Simulation summary

At the r²SCAN level, an O atom (bonded to 4 In; 3.97 Å from the defect) at an O vacancy holding one H (charge +1; as H on metal; the missing O was bonded to 2 In and 2 Zn; nearest metals Zn at 1.9 Å, In at 2.0 Å, Zn at 2.3 Å, In at 2.4 Å and Zn at 3.3 Å) in amorphous indium-zinc oxide (1:2 In:Zn) (remark: not checked against measurements; a learned potential made the glass; without the cell's charged background, about 0.2 eV higher per unit of positive charge; with the core hole its sign may differ) shows an O 1s binding energy shift in the initial-state approximation, relative to the O mean in the pristine film of -0.33 eV and an initial-state O 1s core-level shift (CLS) from the same atom's binding energy in the pristine structure of 0.03 eV.

According to optB88-vdW on rev-vdW-DF2 geometries, an ordered monolayer of the alkyne C8H6 (R-C≡CH → RCC* + ½ H2, R = phenyl) on bare Pt(111) (remark: this kind of calculation missed its lab check; at one density or more, includes a rearrangement of the surface) has a packing density with the lowest energy per molecule among 3.75, 4.28 and 5 of 5.00 molecules/nm².

According to PBEsol ΔSCF on r2SCAN+rVV10 geometries, a Ga atom (bonded to 3 C, and to As of the surface) of intact adsorbed GaMe3 on clean GaAs(110) slab (coverage 0.74 per nm²) (remark: not checked against measurements; at best metastable, as a reacted form is lower) has a Ga 2p3/2 binding energy shift relative to Ga bonded to 3 C in gas-phase trimethylgallium of -2.16 eV.

At the r2SCAN on HSE06 geometries level, Al on Hf's site next to Al on Hf's site in HfZrO4 (Pc) (polar orthorhombic phase, Hf and Zr in alternate (001) planes, charge -1, spin 1/2, about C1 symmetry, nucleus: Al with 6 O at 1.86 to 2.03 Å, part of the defect, 1.86 Å from the atom with the most spin) (remark: this charge is never the stable one; the isotropic part lacks core polarization) shows an a_iso(²⁷Al) of -28.2 MHz and a b(²⁷Al) = (A∥ − A_iso)/2 of 1.15 MHz.

At the HSE06 on r2SCAN geometries level, an O atom (bonded to 2 In and 1 Zn; to 3 In and 1 Zn without the defect; 3.37 Å from the defect) at an O vacancy (charge +2; the missing O was bonded to 1 In and 2 Ga; nearest metals Ga at 1.7 Å, Ga at 2.2 Å, In at 2.3 Å, Zn at 3.1 Å and In at 3.3 Å) in amorphous In-Ga-Zn oxide (In:Ga:Zn = 2:1:1) (remark: such values missed their lab check; a learned potential made the glass; includes a lasting rearrangement of the glass) shows a ¹⁷O C_Q of 3.39 MHz.

According to HSE06-D3(BJ)//r2SCAN+rVV10, the reaction O-Mg(C5H5)* + O3 → O-Mg(C5H5O3)* (oxidant's insertion; following O-H* + MgCp2 → O-Mg(C5H5)* + CpH; the grafted Mg is bonded to one O and one OH of the surface) on hydroxylated (101) surface of α-cristobalite SiO2, 4.9 OH nm⁻², all single silanols (1.63 nm² cell) (remark: not checked against measurements) has an adsorption energy before reaction (negative if bound) of -0.10 eV and a reaction energy relative to the separated reactants, product at the best site found of -1.53 eV.

At the HISS level, an Al vacancy near the interface of SiO2 on the polar faces of Al0.25Ga0.75N (5.8 Å into the Al0.25Ga0.75N from interface 1, the metal face, (0001), of Al0.25Ga0.75N against SiO2, at a site bonded to 4 N, Fermi level at the VBM of Al0.25Ga0.75N, against fcc Al) (remark: one site in one model; the defect moves or rebonds away from this site; not converged with the cell's size; an unsure charge correction; a hybrid's energy for a metal is a doubtful reference; not checked against measurements) shows a defect formation energy E_f for q = +4 of 4.84 eV and a defect formation energy E_f for q = +3 of 5.56 eV.

At the HSE06 level, the Zn–O complex (Zn_Al–O_N) in wurtzite aluminium nitride (P63mc, No. 186) (charge +1, spin 1/2, about Cs symmetry, nucleus: N with 3 Al at 1.86 to 1.90 Å and 1 Zn at 1.92 Å, 3.26 Å from the atom with the most spin, mean of 2 alike) shows a nitrogen-14 hyperfine interaction tensor eigenvalue closest to zero of -2.11 MHz, a nitrogen-14 hyperfine interaction tensor eigenvalue with the middle absolute value of -2.15 MHz, a principal ¹⁴N hyperfine coupling constant of largest magnitude of 13.8 MHz and a core-polarization contribution to the ¹⁴N isotropic hyperfine coupling constant of -5.24 MHz.

According to r2SCAN ΔSCF on r2SCAN+rVV10 geometries, a surface O atom (bonded to 3 La, and to Mo of the adsorbate; 0.3 Å above the adsorbate-free surface's top heavy atom) beside intact adsorbed MoO2Cl2 on La2O3(0001) (hexagonal phase, clean surface) (coverage 0.83 per nm²) (remark: its lab check passed, but had no case like this; the substrate's O line converged slowly; a little less sure, as it converged slowly) has an O 1s chemical shift referenced to the substrate's own O 1s line of 1.77 eV and a screening component of the substrate-referenced oxygen 1s binding-energy shift of 0.12 eV.

According to r²SCAN, wurtzite AlN with C on 4.17% of the anion sites and O on 4.17% of the anion sites (stress-free, Al48C2N44O2 cell, uniform polarization reversal through the layered hexagonal structure) (remark: not checked against measurements) has a polarization reversal barrier of 215.2 meV per formula unit, an energy of the polarization-reversed state with respect to the starting state, for a fixed dopant arrangement of 0.0 meV per formula unit and a spontaneous polarisation along c, taken as half the switched charge of 133.6 μC/cm2.

At the CCSD(T) with measured sublimation enthalpies and rev-vdW-DF2's formation energy of the solid level, the reaction Ni(dmap)2(g) + 3 SiH2I2(g) → NiSi(s) + 2 SiI3OCH(CH2N(CH3)2)(CH3)(g) + 3 H2(g) (dmap: 1-dimethylamino-2-propoxide) shows a 298 K reaction enthalpy of -3.47 eV.

At the r²SCAN level, the F–Si complex (F_i–Si_C) in 4H-carborundum (on the quasi-cubic site of C, net spin 1 μB at charge +2 and 0 μB at charge +1, in a metastable form at charge +1) (remark: one charge is never the lowest (negative U); one charge would lose its carrier to a band; such values missed their lab check) shows a relaxation energy in charge state +2, from the equilibrium geometry of charge state +1 of 0.42 eV, a S (q = +2, from the q = +1 geometry) of 11, an effective phonon energy at charge +2, +2/+1 configuration coordinate of 33 meV, a relaxation energy in charge state +1, from the equilibrium geometry of charge state +2 of 0.75 eV, a S (q = +1, from the q = +2 geometry) of 16 and an effective phonon energy at charge +1, +2/+1 configuration coordinate of 45 meV.

At the HSE06 level, Al diffusing interstitially in alpha-calcium difluoride (path: the lowest for long-range travel, charge +1) (remark: not checked against measurements) shows a migration barrier of 1.14 eV.

At the HSE06 on r2SCAN geometries level, an O atom (bonded to 2 In and 2 Zn at 1.94 to 2.28 Å) in In-Ga-Zn oxide (amorphous, 2:1:3 metal atomic ratio) (defect-free, quenched sample 6) (remark: such values missed their lab check; a learned potential made the glass) shows a ¹⁷O C_Q of 1.63 MHz.

At the r2SCAN+rVV10 level, the etch step *OH + *OH → *O + H2O(g) (H2O forming from OH and a neighbouring OH; once the site has reacted with 2 HCl) on bare rutile SnO2(110) (1.29 nm² cell) (remark: sensitive to the slab's thickness; the initial surface may have a lower form) shows a highest occupied level of the slab relative to the vacuum level before reaction of -7.85 eV and an E_LUMO − E_vac of the slab before reaction of -6.40 eV.

According to RPBE//rev-vdW-DF2, the reaction 5 Ni(dmap)2(g) + 3 AlI3(g) → Ni5Al3(s) + 5 Hdmap(g) + 5 CH3N(CH3)CH2C(CH3)O(g) + 9/2 I2(g) (Hdmap: 1-dimethylamino-2-propanol, dmap: 1-dimethylamino-2-propoxide) (remark: this method missed its lab check, putting depositions too far uphill) has a reaction energy from total electronic energies of 1.14 eV, a reaction free energy at 200 °C with each gas at 1 bar of -5.76 eV, a reaction free energy at 300 °C with each gas at 1 bar of -7.10 eV and a reaction free energy at 400 °C with each gas at 1 bar of -8.43 eV.

According to ωB97X-D3(BJ), the gas-phase ligand-exchange reaction RuCl4 + AlH(CH3)2 → RuHCl3 + Al(CH3)2Cl has a length of the newly formed Al–Cl bond in the second product of 2.11 angstrom, a MBO(Al–Cl) for the new bond in the second product of 1.14 and a q(Al) (Hirshfeld, second product) of 0.58 e.

At the r2SCAN on HSE06 geometries level, the Ga–Cd complex (Ga_i–Cd_Ga) in wurtzite gallium mononitride (charge +1, spin 1/2, about Cs symmetry) (remark: this charge is never the stable one) shows a total spin population on the Cd atoms of 0.02 electrons, a total spin population on the Ga atoms of 0.41 electrons and a total spin population on the N atoms of 0.58 electrons.

According to BEEF-vdW on rev-vdW-DF2 geometries, an ordered monolayer of the amine C4H11N (R-NH2 → RNH2*, R = butyl) on bare tetragonal SrTiO3(001), TiO2-ended (4.95 molecules per nm², 3 per cell) (remark: this kind of calculation missed its lab check; such changes were mostly too negative) has a coating-induced work function change Δφ from the vacuum level shift under flat-band conditions of -2.85 eV.

At the r2SCAN with half a core hole level, an O atom (neighbours In at 2.05 Å (which has 5 O), In at 2.08 Å (6 O), In at 2.12 Å (6 O); 3.73 Å from the defect) at an O vacancy (charge 0; the missing O was bonded to 2 In and 1 Ga; nearest metals Ga at 1.1 Å, In at 2.0 Å, In at 3.0 Å, Zn at 3.2 Å and In at 3.6 Å) in InGaZnO4 (amorphous, quench rate = 270 K/ps) (remark: such values missed their lab check; a learned potential made the glass; includes a lasting rearrangement of the glass) shows an oxygen K-edge absorption threshold shift ΔE relative to the same atom in the absence of the defect of -0.97 eV and an O K-edge XAS centroid shift vs. the same atom in the defect-free structure of -0.13 eV.

At the DD-PBE0 on HSE06 geometries level, the vacancy–F complex (V_O–F_O) in hafnium(IV) silicate (HfSiO4) (I41/amd, No. 141) (charge 0, spin 1/2, about Cs symmetry, nucleus: Hf with 1 F at 2.06 Å and 7 O at 2.07 to 2.29 Å, 4.36 Å from the atom with the most spin) (remark: this charge is never the stable one) shows a Voronoi spin population of the atom of 0.006 electrons.

At the r2SCAN+rVV10 level, a 4-atom Nb cluster on monolayer MoTe2 (lowest form found, unreacted with the surface) (remark: this method missed its lab check; rests on an intact structure that is metastable against reacting with the surface) shows a per-atom dissociation energy of the supported cluster into isolated adatoms of 1.77 eV, an energy to remove one atom from the cluster as an isolated adatom of 2.73 eV and an energy required to break up into separate 2- and 2-atom clusters on the surface of 4.09 eV.

At the BEEF-vdW on rescaled rev-vdW-DF2 geometries level, the tetragonal MoSi2(110) surface (Mo/Si-terminated) containing one Ta-on-Si point defect at a depth of 4.5 Å (remark: the same calculation in rev-vdW-DF2 missed its lab check on pure metals) shows an E_sub (Ta replacing Si, solid Ta and Si as references) of 2.20 eV.

At the HSE06-D3//r2SCAN+rVV10 level, HCOOH adsorbed on aminated monoclinic HfO2(001), with 3.8 bridging NH2 and 3.8 bridging OH per nm² (coverage 0.95 per nm², reacted: split into CHO2 (on Hf) and H (on N), 1 O-H bond opened) (remark: not checked against measurements; the surface is metastable, as it has a lower form; other products may be lower) shows an adsorption energy of the reacted state relative to the gas-phase molecule (negative if exothermic) of -1.64 eV.